Crystal, Symmetry, System, Functional, Remark, Result, measured
Hf3Sn3O2, "P-62m, #189", -, MACE-MPA-0 (machine-learned potential), -, bulk modulus 110 GPa, -
Bi4I3Br, "Cm, #8", -, r2SCAN+D3(BJ), -, volume 40 Å³/atom, -
Cd2Cl3Br, P3m1, -, PBE+D3(BJ), -, lattice constant a 3.893 Å; lattice constant c 11.90 Å, -
BN, P-6m2, "sheet, 1 layer", DFT-LDA, -, ionization energy 6.1 eV, -
rock-salt ZrC, Fm-3m, -, r2SCAN+rVV10, -, density of states within about 0.2 eV of the Fermi level 0.134 states/eV per atom, -
Al4AsP2Sb, Cm, -, DFT (PBE), doubtful, mean electron effective mass 0.34 m_e, -
Fe2CoNi, "P4/mmm, #123", "(110) surface plane, 6.1 Å thick", DFT-LDA, -, net magnetic moment 2.0 μB/atom, -
CdSe, "Fm-3m, #225", "(001) surface plane, 14.3 Å thick", DFT (PBE), -, mean distance to the nearest neighbour 2.816 Å; distance between the film's outermost nuclei 11.65 Å; shortest distance between two atoms 2.762 Å, -
HgCdSTe, P3m1, "(11-20) surface, 6.6 Å film", r2SCAN meta-GGA, -, electron affinity 4.1 eV, -
YCo2Ge2, "I4/mmm, #139", "(100) surface plane, 3.9 Å thick", DFT (PBE), -, work function 4.0 eV, -
Al8AsP3Sb4, "R3m, #160", -, DFT (PBEsol), -, formation energy -0.3 eV/atom, -
GeSb2Se4, "R3m, #160", -, rev-vdW-DF2, -, lattice constant a 4.022 Å; lattice constant c 38.97 Å, -
tetragonal WSi2, -, "(001) surface plane, 11.7 Å thick", DFT (PBEsol), -, work function 4.5 eV, WSi2 (I4/mmm): work function = 4.62 eV
Si5C4Ge, "Imm2, #44", "B replacing C (site 1 of 2), doped with 12.5% boron", DFT (PBEsol), -, density of states within about 0.4 eV of the Fermi level 0.049 states/eV per atom, -
Cd6Hg2SeSTe6, "R3m, #160", -, Stillinger-Weber (force field), -, elastic constant C44 18.74 GPa; highest zone-centre vibration of the computed cell 327.6 cm⁻¹; energy of mixing from Cd3HgSeTe3 and Cd3HgSTe3 in the R3m structure 0.690 meV/atom; Poisson's ratio (Hill average) 0.303; longitudinal speed of sound in a polycrystal 3.398 km/s; transverse speed of sound in a polycrystal 1.805 km/s, -
B20 AuBe, -, -, DFT (PBEsol), -, density of states within about 0.2 eV of the Fermi level 0.254 states/eV per atom, -
LiInTe2, "P3m1, #156", "(11-20) surface plane, 6.8 Å thick", DFT-LDA, -, ionization energy 5.4 eV, -
GaTaTe4, "P2/m, #10", "isolated sheet, 2-layer-thick film", r2SCAN meta-GGA, -, density of states within about 0.2 eV of the Fermi level 0.377 states/eV per atom, -
Al2B12CN13, "P1, #1", widely separated impurity pair, HSE06 hybrid DFT, -, theoretical widest gap near the Fermi level 2.010 eV; theoretical gap between filled and empty levels 1.780 eV; net spin moment of the cell 2 μB; largest spin moment on one atom 0.261 μB, -
MgCdSn2O6, "R3, #146", "In replacing Sn (site 2 of 2), doped with 25% indium", DFT (PBEsol), doubtful, net spin moment of the cell 1 μB; largest spin moment on one atom 0.114 μB, -
ScCd3, -, "film, in (0001) orientation,, thickness ≈ 10 Å, Zn substituted for the outermost Cd", DFT (PBEsol), -, work function 3.9 eV, -
In2BAs3, Imm2, "(100) surface, 9.8 Å film", RPBE, -, ionization energy 4.7 eV, -
NiPd, "P-3m1, #164", "(10-10) surface plane, 4.7 Å thick", DFT (PBE), -, mean distance to the nearest neighbour 2.481 Å; distance between the film's outermost nuclei 3.220 Å; shortest distance between two atoms 2.407 Å, -
C, Fd-3m, "(111) surface, 4.1 Å film, hydrogen-capped", DFT (PBE), -, electron affinity 0.3 eV, -
K2PdCl4, "P4/mmm, #123", "Sr replacing K, 1 out of 8", r2SCAN meta-GGA, -, lattice constant a 7.038 Å; lattice constant c 4.035 Å; mean distance from the doped site to its 8 nearest neighbours 3.046 Å; change in volume per atom -2.299 %, -
CoPt, -, "film, in (11-20) orientation,, ≈8-Å-thick layer, film plane {110} in the underlying cubic frame", DFT (PBEsol), -, net magnetic moment 1.2 μB/atom, -
layered hexagonal AlN, "P6_3/mmc, #194", -, DFT (PBEsol), -, lattice constant a 3.302 Å; lattice constant c 4.140 Å; density 3.483 g/cm³; mean distance to the nearest neighbour 1.906 Å; shortest distance between two atoms 1.906 Å, "AlN (point group 6mm, P63mc): density = 3.26 g/cm³"
NbSe2, "P6_3/mmc, #194", -, r2SCAN meta-GGA, -, theoretical band gap 0.0 eV, "band gap = 0 eV (a metal, no gap)"
ZrNi4As2, "P4_2/mnm, #136", "(001) surface plane, 7.4 Å thick", DFT-LDA, -, work function 4.7 eV, -
InAlNSb, "R3m, #160", "Se replacing Sb, 1 out of 7", PET-MAD-S 1.6 (machine-learned potential), -, substitution energy -1.7 eV, -
In2GaSbAs2, "P3m1, #156", "Ge replacing Ga (next to 3 As and 1 Sb), 1 out of 6", HSE06+D3(BJ)-ATM, -, theoretical gap between filled and empty levels 0.000 eV, -
PbSnO3, R3c, -, PW91, doubtful: it includes the strain energy of another functional's geometry, formation energy -1.4 eV/atom, -